First-principles data

Task: estimate the PBEsol, with HSE06's band energies result for tetragonal Cs2BaBr4 (space group I-42d, No. 122).
Answer: hole momentum relaxation time 1 fs, c-axis hole mobility (tetragonal, trigonal or hexagonal crystal) 2 cm²/(V s), hole mobility μh along the most favorable axis, calculated with full matrix elements 2 cm²/(V s), abs(S) at nh = 10¹⁸ cm⁻³ (same model) 630 μV/K, density of states effective mass m*d of holes from HSE06 bands 3.39 m_0 and in-plane (basal) mobility of electrons in a uniaxial crystal 28 cm²/(V s)

Q: What does PBEsol, with HSE06's band energies give for tetragonal AgAl3As2Te2 (space group P-4m2, No. 115) (remark: not converged)?
A: The hole momentum relaxation time is 17 fs and the hole weighted mobility μw (mobility × DOS mass^(3/2)) is 56 cm²/(V s).